| Formula | Symmetry | Case | Functional | Remark | Result |
|---|---|---|---|---|---|
| 4H-SiC | P63mc | Si on C's site next to a vacancy of C, 4H polytype, charge +1, spin 1/2, on the quasi-cubic site of C and the quasi-cubic site of C, about C1 symmetry, nucleus: C with 4 Si at 1.86 to 1.90 Å, 3.78 Å from the atom with the most spin | r2SCAN on HSE06 geometries | in a test radical the isotropic part was over 25% off the all-electron value | isotropic ¹³C hyperfine coupling constant 24.2 MHz; b(¹³C) (where A∥ = a + 2b) 5.26 MHz |
| diamond (C) | - | substitutional Cl, charge -2, spin 1/2, about Cs symmetry, nucleus: C with 4 C at 1.53 to 1.59 Å, 4.56 Å from the atom with the most spin | r2SCAN on HSE06 geometries | in a test radical the isotropic part was over 25% off the all-electron value | isotropic ¹³C hyperfine coupling constant 26.6 MHz; b(¹³C) (where A∥ = a + 2b) 0.41 MHz |
| α-quartz SiO2 | P3221 | C on O's site next to interstitial F, charge 0, spin 1/2, about C1 symmetry, nucleus: C with 1 F at 1.36 Å and 2 Si at 1.82 Å, part of the defect and with the most spin | HSE06 | - | isotropic ¹³C hyperfine coupling constant 73.3 MHz; b(¹³C) (where A∥ = a + 2b) 74.1 MHz; Voronoi spin population of the atom 0.770 electrons; net s-electron spin within the atom's projector augmented-wave sphere 0.024 electrons; atomic p spin population ρp (PAW sphere) 0.388 electrons |
| Si-I | - | complex formed by a C interstitial defect and substitutional Sn, charge -1, spin 1/2, about Cs symmetry, nucleus: C with 3 Si at 1.76 to 1.79 Å, part of the defect, 1.76 Å from the atom with the most spin | DD-PBE0 on HSE06 geometries | probably depends on the cell's size | isotropic ¹³C hyperfine coupling constant -0.47 MHz; b(¹³C) (where A∥ = a + 2b) 0.92 MHz; Voronoi spin population of the atom 0.005 electrons |